When a (100)-oriented surface of PtIn5 [I4/mcm] (10.5 Å thick layer) is calculated with PET-MAD-S 1.6 (machine-learned potential), the E_surf is 0.6 J/m².
When a (010)-oriented surface of HfCoSi [Pnma] (7.6 Å thick layer) is calculated with PET-OMat-S (machine-learned potential), the E_surf is 2.4 J/m².
When the (010) surface of KHfO3 [C2/c] (11.4 Å film) is calculated with PBEsol, the E_surf is 1.3 J/m².
When the (010) surface of Rh2O3 [Pbcn] (10.3 Å film) is calculated with r2SCAN, the E_surf is 2.0 J/m².
We ran HSE06 on a (101)-oriented surface of RuRh4Al5 [P4/mmm] (8.7 Å thick layer) (remark: doubtful: it includes the strain energy of another functional's geometry) and found that its E_surf is 2.9 J/m².
We ran PBEsol on a (110)-oriented surface of TiNb2Mo3 [P4/mmm] (9.0 Å thick layer) and found that its E_surf is 2.6 J/m².
We ran HSE06 on a (11-20)-oriented surface of RbRuF6 [R-3m] (3.9 Å thick layer) and found that its E_surf is 0.1 J/m².
When the (11-20) surface of Co2NiCu [P3m1] (7.4 Å film) is calculated with vdW-DF-C09 (remark: doubtful: it includes the strain energy of another functional's geometry), the E_surf is 3.2 J/m².
When a (110)-oriented surface of Pd2Al [I4/mmm] (14.5 Å thick layer) is calculated with r2SCAN-L (remark: doubtful: it includes the strain energy of another functional's geometry), the E_surf is 1.4 J/m².
When the (100) surface of ZrNiSi [Imm2] (7.8 Å film) is calculated with HSE06 (remark: doubtful: it includes the strain energy of another functional's geometry), the E_surf is 2.4 J/m².
When a (100)-oriented surface of Ni4GeSi3 [Pmn21] (8.3 Å thick layer) is calculated with HISS (remark: doubtful: it includes the strain energy of another functional's geometry), the E_surf is 2.0 J/m².
When the (101) surface of Zr4AlAs [P4/mcc] (8.4 Å film) is calculated with r2SCAN, the E_surf is 1.8 J/m².